First-principles data

Mg3Be3Se4Te2 in P3m1, fixed Cd3Be3Se4Te2 cell | hybrid DFT (HSE06) | theoretical bandgap energy: 2.07 eV